Computed values

SevenNet-0 (machine-learned potential) predicts that cubic BaSrTa2O6 [Fm-3m] has an incompressibility of 171 GPa.
DFT (PBE) gives tetragonal Pb2BiTaO6 [P4/mmm] an atomic volume of 15.7 Å³ per atom.